* MgCdSTe [R3m, rhombohedral], (11-20) facet, d<sub>slab</sub> = 10.8 Å: N12 (remark: doubtful: it includes the strain energy of another functional's geometry) surface energy 0.20 J m⁻²
* Cu2FeAlO4 [P-3m1], (11-20) surface, 5.6 Å film: DFT-r2SCAN surface energy 1.09 J m⁻²
* CaRhGa<sub>3</sub> [I4mm, tetragonal], (100) facet, d<sub>slab</sub> = 12.6 Å: DFT-HSE06 (remark: doubtful: it includes the strain energy of another functional's geometry) surface energy 1.00 J m⁻²
* R-niobium(V) oxide, (010) facet, d<sub>slab</sub> = 7.6 Å: DFT-r2SCAN surface energy 0.75 J m⁻²
* Mg<sub>2</sub>Zn<sub>3</sub>SSe<sub>4</sub> [R3m, rhombohedral], (11-20) facet, d<sub>slab</sub> = 8.0 Å: DFT-HSE06 surface energy 0.38 J m⁻²
* TaMnPt<sub>2</sub> [I4/mmm, tetragonal], (100) facet, d<sub>slab</sub> = 3.9 Å: DFT-HSE06 (remark: doubtful: it includes the strain energy of another functional's geometry) surface energy 1.96 J m⁻²
* InAl<sub>2</sub>N<sub>3</sub> [Cc, monoclinic], (010) facet, d<sub>slab</sub> = 9.7 Å: SG4 (remark: doubtful: it includes the strain energy of another functional's geometry) surface energy 1.97 J m⁻²
* TiW<sub>2</sub>NbO<sub>8</sub> [Cmm2, orthorhombic], (010) facet, d<sub>slab</sub> = 3.4 Å: DFT-HSE06 (remark: doubtful: it includes the strain energy of another functional's geometry) surface energy 1.16 J m⁻²
* Ti2FeIr [Fm-3m], (110) surface, 6.4 Å film: r2SCAN+SOC (remark: doubtful: it includes the strain energy of another functional's geometry) surface energy 2.34 J m⁻²
* ZrPd<sub>2</sub>Au [I4/mmm, tetragonal], (100) facet, d<sub>slab</sub> = 6.0 Å: r2SCAN+SOC (remark: doubtful: it includes the strain energy of another functional's geometry) surface energy 1.98 J m⁻²
* Ta<sub>3</sub>W<sub>4</sub>Cr [P4/mmm, tetragonal], (110) facet, d<sub>slab</sub> = 6.7 Å: DFT-r2SCAN surface energy 3.22 J m⁻²
* SrAu<sub>5</sub>Zn [I-4m2, tetragonal], (100) facet, d<sub>slab</sub> = 10.7 Å: r2SCAN+SOC (remark: doubtful: it includes the strain energy of another functional's geometry) surface energy 0.97 J m⁻²
* cadmium metastannate [Pnma, orthorhombic], (100) facet, d<sub>slab</sub> = 11.2 Å: MACE-MPA-0 (machine-learned potential) surface energy 1.08 J m⁻²
* Ti4SiC2S [P-6m2], (11-20) surface, 7.7 Å film: PET-OMAD-S (machine-learned potential) surface energy 2.48 J m⁻²
* D0a TiCu<sub>3</sub>, (100) facet, d<sub>slab</sub> = 6.4 Å: r2SCAN+D3(BJ) surface energy 2.47 J m⁻²
* ScHfGe<sub>4</sub> [Amm2, orthorhombic], (010) facet, d<sub>slab</sub> = 3.8 Å: DFT-PBEsol surface energy 1.60 J m⁻²
* barium nickelate [P6<sub>3</sub>mc, hexagonal], (11-20) facet, d<sub>slab</sub> = 11.2 Å: DFT-PBEsol surface energy 0.88 J m⁻²
* InGaSSe [P2/m, monoclinic], (100) facet, d<sub>slab</sub> = 14.2 Å: DFT-PBEsol surface energy 0.68 J m⁻²
* CoNi<sub>4</sub>Si<sub>10</sub> [I4/m, tetragonal], (100) facet, d<sub>slab</sub> = 8.5 Å: DFT-r2SCAN surface energy 1.78 J m⁻²
* Al2AsSb [Pmc21], (010) surface, 14.4 Å film: optB88-vdW surface energy 0.68 J m⁻²
* Fr<sub>2</sub>WOCl<sub>5</sub> [I4mm, tetragonal], (100) facet, d<sub>slab</sub> = 7.1 Å: DFT-HSE06 (remark: doubtful: it includes the strain energy of another functional's geometry) surface energy 0.08 J m⁻²
* Ta<sub>2</sub>Ni<sub>3</sub>Zn [P6<sub>3</sub>/mmc, hexagonal], (10-10) facet, d<sub>slab</sub> = 12.6 Å: DFT-PBEsol surface energy 2.87 J m⁻²
* Cu2O [Pn-3m], (311) surface, 5.1 Å film: HISS (remark: doubtful: it includes the strain energy of another functional's geometry) surface energy 0.81 J m⁻²
* ScZrPSe [R3m, rhombohedral], (11-20) facet, d<sub>slab</sub> = 9.2 Å: DFT-HSE06 (remark: doubtful: it includes the strain energy of another functional's geometry) surface energy 1.38 J m⁻²
* Sr<sub>2</sub>AgZn [P4/mmm, tetragonal], (110) facet, d<sub>slab</sub> = 10.9 Å: DFT-PBEsol surface energy 0.58 J m⁻²
* Ag7Cu3 [P4mm], (110) surface, 8.0 Å film: r2SCAN+SOC (remark: doubtful: it includes the strain energy of another functional's geometry) surface energy 1.13 J m⁻²
* PdTeI [P4<sub>2</sub>/mmc, tetragonal], (001) facet, d<sub>slab</sub> = 5.6 Å: DFT (LDA) (remark: doubtful: it includes the strain energy of another functional's geometry) surface energy 0.39 J m⁻²
* SrPd2Al [R-3m], (11-20) surface, 8.7 Å film: DFT-r2SCAN surface energy 1.08 J m⁻²
* SrZnGa2Sn [Imm2], (100) surface, 6.7 Å film: r2SCAN+SOC surface energy 0.66 J m⁻²
* Co<sub>2</sub>NiSi<sub>3</sub> [P-3m1, trigonal], (10-10) facet, d<sub>slab</sub> = 13.5 Å: DFT-r2SCAN surface energy 1.27 J m⁻²
* Zr<sub>6</sub>Al<sub>2</sub>P [P-62m, hexagonal], (10-10) facet, d<sub>slab</sub> = 19.5 Å: MACE-MPA-0 (machine-learned potential) surface energy 1.70 J m⁻²
* Hf<sub>2</sub>ZrCoCu<sub>2</sub>Al<sub>3</sub> [Amm2, orthorhombic], (110) facet, d<sub>slab</sub> = 5.6 Å: MACE-MPA-0 (machine-learned potential) surface energy 2.01 J m⁻²